crystal	case	method	quadrupole coupling eQVzz/h of ¹¹B [MHz]	field-gradient asymmetry η	net spin on the atom (in its Voronoi cell) [electrons]	net s spin on the atom (in its PAW sphere) [electrons]	net p spin on the atom (in its PAW sphere) [electrons]
cubic boron nitride	C-C pair (C_{N}–C_{N}), charge -1, spin 1/2, about C2v symmetry, nucleus: B with 2 N at 1.55 Å and 2 C at 1.62 Å, 1.62 Å from the atom with the most spin	hybrid DFT (HSE06)	-0.70	0.14	0.129	0.001	0.111